Calculated properties

1. Rb2TiBr4I2 in C2/m: PET-OMat-S (machine-learned potential) volume 39 Å³/atom
2. ScIn3N4 in Pm-3m: DFT (PBEsol) shear modulus (Hill average) 108.7 GPa, Young's modulus (Hill average) 273.0 GPa, elastic constant C11 298.9 GPa, elastic constant C12 129.6 GPa, elastic constant C44 128.6 GPa